First-principles data

Task: estimate the HSE06 on r²SCAN geometries result for an O atom (bonded to 3 Ga; 2.52 Å from the defect) at an O vacancy holding one H (charge +1; as H on metal; the missing O was bonded to 2 Ga and 1 Zn; nearest metals Ga at 1.8 Å, Ga at 2.0 Å, Zn at 2.7 Å, Zn at 2.9 Å and Zn at 3.2 Å) in amorphous InGaZnO4 quenched at 3 K/ps (remark: such values missed their lab check; a learned potential made the glass).
Answer: quadrupole coupling C_Q of ¹⁷O 5.18 MHz